r2SCAN shifted to the HSE06 gap predicts that Ba2AcIrO6 [C2/m] has a refractive index at long wavelengths of 2.26, an electronic permittivity of 5.13, a refractive index at 589 nm of 2.46, a birefringence at long wavelengths of 0.124, a birefringence at 589 nm of 0.256 and an onset of direct absorption at 1 per μm of 1.53 eV.